1. rhodium cluster (2 atoms) on SiO<sub>2</sub> (α-cristobalite, (101) surface, 4.9 NH<sub>2</sub> per nm²), lowest form found, unreacted with the surface: r2SCAN+rVV10 (remark: this method missed its lab check; may include a change of the surface itself; an atom lies within the surface; the surface is metastable, as it has a lower form) cluster binding energy per atom vs. separated adatoms on the surface (positive = bound) 0.57 eV, single-atom removal energy, referenced to an isolated adatom on the surface 1.14 eV, ΔE per atom relative to bulk metal 2.99 eV, binding energy per atom relative to free atoms (positive = bound) 2.80 eV
2. cluster of 4 Ta atoms on the bare RuAl(110) surface, lowest form found, unreacted with the surface: r2SCAN+rVV10 (remark: this method missed its lab check; the program warned about an electronic state; the slab's magnetism may be an artefact) cluster binding energy per atom vs. separated adatoms on the surface (positive = bound) -0.04 eV, single-atom removal energy, referenced to an isolated adatom on the surface 0.07 eV, ΔE per atom relative to bulk metal 0.80 eV, binding energy per atom relative to free atoms (positive = bound) 7.50 eV, fragmentation energy into adsorbed clusters of 2 and 2 atoms 0.90 eV
3. Zn_4 on fully CH<sub>3</sub>-terminated Si(111) (one CH<sub>3</sub> on each top Si atom), lowest form found, unreacted with the surface: r2SCAN+rVV10 (remark: this method missed its lab check) cluster binding energy per atom vs. separated adatoms on the surface (positive = bound) 0.33 eV, ΔE per atom relative to bulk metal 1.24 eV, binding energy per atom relative to free atoms (positive = bound) 0.44 eV, fragmentation energy into adsorbed clusters of 2 and 2 atoms 1.11 eV